Computed values

[r²SCAN+rVV10] HF-modified hydroxylated α-quartz SiO₂(0001), starting from 9.7 geminal silanols per nm² and adsorbing 1.4 HF per nm², 1.44 nm² cell (remark: from a provisional projection): initial mean ICOHP of intact Si–O backbonds, surface Si later bonded to 1 added F = -8.92 eV, mean ICOHP per intact Si–O back bond in the modified surface, surface Si carrying 1 added F = -9.14 eV